First-principles data

1. Ge2SiAs3 (C2/m), As-site C, 4i Wyckoff site with reduced coordinates (0.04, 0, 0.33): DFT-HSE06 ε(0/1-) − E_v 0.04 eV, E_c − ε(0/1-) 1.06 eV